Computed values

* PdSe2Br6 (space group P-1, triclinic): r2SCAN+rVV10 formation energy per atom -0.2 eV per atom
* Y3Rh8Sb4 (space group Fm-3m): r²SCAN formation energy per atom -0.8 eV per atom
* YSc (space group Pmma, orthorhombic): r²SCAN formation energy per atom 0.0 eV per atom
* Ca2Au2Bi (space group Cmmm, orthorhombic): r2SCAN+rVV10 formation energy per atom -0.8 eV per atom
* SrCaCuSb2 (space group Cmc21, orthorhombic): r2SCAN+rVV10 formation energy per atom -0.9 eV per atom
* Gd2W2O7 (space group I41/a, tetragonal): r2SCAN+U formation energy per atom -2.9 eV per atom
* MoRh2Ir (space group Amm2, orthorhombic): r²SCAN formation energy per atom -0.3 eV per atom
* Cs3ScCl6 (space group C2/c): r2SCAN+rVV10 formation energy per atom -2.5 eV per atom
* HfMnGe2 (space group Pbam): r²SCAN formation energy per atom -0.5 eV per atom
* La2Au2Al (space group C2/m, monoclinic): r²SCAN formation energy per atom -0.8 eV per atom
* VCr2Ga2 (space group C2/m, monoclinic): r²SCAN formation energy per atom -0.2 eV per atom
* BaAg2O3 (space group Pmmn, orthorhombic): r²SCAN formation energy per atom -1.1 eV per atom
* TlTiO(PO4) (space group Pnna, orthorhombic): r²SCAN formation energy per atom -2.6 eV per atom
* C22H32N4O4 (space group P-1, triclinic): r2SCAN+rVV10 formation energy per atom -0.2 eV per atom
* InB3O6 (space group C2, monoclinic): r²SCAN formation energy per atom -2.4 eV per atom
* BaPdIn2Ge (space group I4mm, tetragonal): r²SCAN formation energy per atom -0.7 eV per atom
* LuCuSi (space group P63/mmc, hexagonal): r²SCAN formation energy per atom -0.7 eV per atom
* Y4UP5 (space group Immm, orthorhombic): r²SCAN formation energy per atom -1.8 eV per atom
* PdAsSe4 (space group P2/m): r2SCAN+rVV10 formation energy per atom -0.2 eV per atom
* LaCeBeN3 (space group P21/m, monoclinic): r²SCAN formation energy per atom -1.4 eV per atom
* K6Au2I3Cl (space group C2/m): r2SCAN+rVV10 formation energy per atom -1.3 eV per atom
* Y2Pd3GaAl4 (space group P-4m2, tetragonal): r²SCAN formation energy per atom -0.8 eV per atom
* KSn4(PO4)3 (space group R3c, rhombohedral): r²SCAN formation energy per atom -2.1 eV per atom
* CsP5 (space group Pmc21): r2SCAN+rVV10 formation energy per atom -0.3 eV per atom
* BaPdInSi2 (space group I4mm, tetragonal): r²SCAN formation energy per atom -0.5 eV per atom
* NiRhGe2 (space group Pmn21, orthorhombic): r²SCAN formation energy per atom -0.4 eV per atom
* Y4RhIn (space group F-43m, cubic): r²SCAN formation energy per atom -0.6 eV per atom
* VNiPd (space group C2/m, monoclinic): r²SCAN formation energy per atom -0.2 eV per atom
* Sc3CuAu2In3 (space group P-62m): r²SCAN formation energy per atom -0.7 eV per atom
* Ca6Al2Bi (space group Immm, orthorhombic): r²SCAN formation energy per atom -0.4 eV per atom
* Pd3RhTe8 (space group C2/m, monoclinic): r2SCAN+rVV10 formation energy per atom -0.4 eV per atom
* Rb2K2ZnAs2 (space group R-3m, rhombohedral): r2SCAN+rVV10 formation energy per atom -0.6 eV per atom